DFT results

Calculations on a (11-20) slab of beta-sodium disulfide (t_film = 11.3 Å) with LDA yield an electron affinity of 2.99 eV.
With r2SCAN+D3(BJ), we obtain for a 2D sheet of WMoS2Se2 (space group Cm) (2L) (remark: doubtful) an electron affinity of 4.14 eV.
Calculations on the (11-20) surface of wurtzite BeO (space group P63mc) (13.5 Å film) with SCAN yield an electron affinity of 0.91 eV. As measured, BeO (P63mc) has an electron affinity of 1.5 eV.
Calculations on a (001) slab of K3SbS4 (potassium thioantimonate) (space group I-43m) (t_film = 15.3 Å) with PW91 yield an electron affinity of 3.34 eV.
With LAK, we obtain for a 2D sheet of GeSb2STe3 (space group R3m) (2L) (remark: doubtful) an electron affinity of 4.25 eV.
Calculations on a (100) slab of BaSrTiO4 (space group I4mm) (t_film = 9.8 Å) with revPBE yield an electron affinity of 1.79 eV.
With HSE06@PBE, we obtain for a 2D sheet of WSSe (space group R3m) (3L) (remark: doubtful) an electron affinity of 4.81 eV.
Calculations on a 2D sheet of SnGeS2Se2 (space group C2/m) (1-layer) with r2SCAN+D3(BJ) yield an electron affinity of 5.58 eV.
Calculations on a 2D sheet of GeSb2SeTe3 (space group R3m) (1-layer) with rev-vdW-DF2 (remark: doubtful) yield an electron affinity of 5.24 eV.
With HSE06@PBE, we obtain for a 2D sheet of 1T-tin diselenide (space group P-3m1) (4L) an electron affinity of 5.11 eV. Measurements on SnSe2 (P-3m1) find an electron affinity of 5.18 eV (n-type).
With r2SCAN+rVV10, we obtain for a (11-20) slab of MgZrN2 (space group R-3m) (t_film = 8.0 Å) an electron affinity of 2.83 eV.
With HSE06@PBE, we obtain for a (100) slab of rutile tin dioxide (t_film = 9.5 Å) an electron affinity of 6.32 eV. In experiments on SnO2 (P42/mnm), the electron affinity is 4.8 eV.
With HSE06, we obtain for a (110) slab of rock-salt barium telluride (space group Fm-3m) (t_film = 5.0 Å) an electron affinity of 1.83 eV. When BaTe (cubic, Fm-3m) is measured, the electron affinity is 1.43 eV (298 K).
Calculations on a (100) slab of theta-alumina (t_film = 17.4 Å) with PBE+D4 yield an electron affinity of 2.53 eV. Measurements on Al2O3 (phase not stated) find an electron affinity of 1.92 eV.
Calculations on a (11-20) slab of In2AlP2As (space group P3m1) (t_film = 10.4 Å) with PW91 yield an electron affinity of 4.07 eV.
Calculations on a (110) slab of chalcopyrite cadmium tin phosphide (t_film = 6.3 Å) with optB88-vdW yield an electron affinity of 4.77 eV. When CdSnP2 (chalcopyrite, I-42d) is measured, the electron affinity is 4.41 eV.